Computed values

Q: What does DD-r²SCAN give for C on the O site in monoclinic hafnium(IV) oxide (O site surrounded by 3 Hf atoms averaging 2.08 Å away, m_tot(q = +4) = 0 μB, m_tot(q = +3) = 1 μB, q = +3 not in its ground-state configuration) (remark: it has rearranged away from the named sites)?
A: The generalised configuration coordinate offset ΔQ between the +4 and +3 charge states is 2.61 amu^½ Å and the max. atomic displacement, +4/+3 is 0.18 Å.